First-principles data

Compound	Space group	Functional	Calculated bandgap energy [eV]
bismuth indium oxide (BiIn$_3$O$_6$)	R3	HSE06@PBE	2.8